Sn₁₃Co₂ (space group P1̄), (010) surface plane, no spin; r2SCAN meta-GGA; surface energy 0.55 J/m2
Nb₃HfSe₂ (space group Cm), (001) surface plane; r²SCAN+rVV10; surface energy 0.71 J/m2
NaCaPt6Cu2B2 (space group P6/mmm), (0001) surface; r2SCAN meta-GGA; surface energy 1.42 J/m2
ordered Ba₀.₅Sr₁.₅GaNbO₆ (space group P4/nmm), (001) surface plane, another cut; r2SCAN meta-GGA; surface energy 1.29 J/m2
Se₈S (space group C2), (110) surface plane; r2SCAN meta-GGA; surface energy 0.06 J/m2
IrPt3Sb4 (space group P-3m1), (10-11) surface; r2SCAN meta-GGA; surface energy 0.76 J/m2
BeSnO3 (space group R-3c), (01-12) surface; r2SCAN meta-GGA; surface energy 1.49 J/m2
W2FeNiB2 (space group Pmn21), (011) surface; r2SCAN meta-GGA; surface energy 3.36 J/m2
ReTaO₆ (space group Pc), (211̄) surface plane; r2SCAN meta-GGA (remark: may be polar); surface energy 0.56 J/m2
In₈Ba₅Na₂Se₅ (space group I4/mmm), (001) surface plane; r2SCAN meta-GGA; surface energy 0.24 J/m2
LiCuZnTe2 (space group Cm), (001) surface; r2SCAN meta-GGA; surface energy 0.19 J/m2
NbCu₂AgTe₄ (space group P4̄2m), (100) surface plane; r²SCAN+rVV10; surface energy 0.52 J/m2